- Ho$_2$ZnS$_2$O$_{14}$Te$_2$ [P-1, triclinic]: DFT (r2SCAN) (remark: 4f moments left out) net magnetization 0.00 μ_B/atom
- Al$_5$Cu$_4$Si$_4$O$_{18}$ [Pm, monoclinic]: r²SCAN+U+rVV10 (remark: the magnetic order is undecided) net magnetization 0.03 μ_B/atom
- tantalum iron arsenide TaFeAs [F-43m, cubic]: DFT (r2SCAN) net magnetization 0.00 μ_B/atom
- vanadium telluride V$_7$Te [Fd-3m, cubic]: DFT (r2SCAN) (remark: the magnetic order is undecided) net magnetization 0.10 μ_B/atom